| Crystal | System | Method | Remark | Stable charge state q for E$_{F}$ = E$_{V}$ (Si) [e] | Most stable charge state for a Fermi level at the Si conduction-band edge [e] |
|---|---|---|---|---|---|
| structural model 3 of the Si(001)/SiO$_{2}$ interface | Si dangling bond (backed by three Si, a centre of the Pb family) near the interface, 0.9 Å into the Si from interface 1 | HISS | one site in one model; shallow levels aren't counted | 1 | -1 |